Compound	System	Method	Remark	Result
AlMe3 adsorbed on hydroxylated α-Al2O3(1-102), with 4.1 terminal OH and 4.1 bridging OH per nm²	not dissociated, surface concentration 0.82E14 cm-2	r2SCAN+rVV10	at best metastable, as a reacted form is lower in r2SCAN+rVV10	surface deformation energy 0.86 eV; distortion energy of the adsorbate, E_dist,ads 0.73 eV; adsorbate-surface interaction energy E_int at the adsorbed geometry -3.46 eV; nonlocal correlation contribution to the adsorption energy (dispersion) -0.39 eV
adsorbed TiI4 on bare Ru(0001)	not dissociated, surface concentration 0.99E14 cm-2	r2SCAN+rVV10	partly dissociated, with a bond stretched by over 18%; at best metastable, as a reacted form is lower in r2SCAN+rVV10	net Bader charge of the adsorbate -0.15 e; change in surface work function due to the adsorbate -0.88 eV
gas-phase ion-pair formation e⁻ + SiMe(OMe) → Si(OMe)⁺ + CH3⁻ + e⁻	-	r2SCAN-D4//ωB97X-D3(BJ)	not checked against measurements	0 K thermochemical threshold energy 9.42 eV
W at the Σ7(321)[-111] symmetric tilt GB in bcc Mo	1.08 solute atoms/nm²	RPBE	the same calculation in r2SCAN missed its lab check; the solute's site lies off the boundary plane	ΔE_seg of the lowest-energy segregation site vs. the most stable bulk Mo site (negative = favourable) 0.02 eV